compound  space group  system  theory  H–H bond length at the defect (64-site supercell, single k-point) [angstrom]
cubic indium phosphide  F-43m, No. 216  H in an interstitial position complexed with H in an interstitial position (H(i)–H(i)), tetragonal (D2d) defect with net charge 0  HSE06 at r2SCAN's lattice  0.752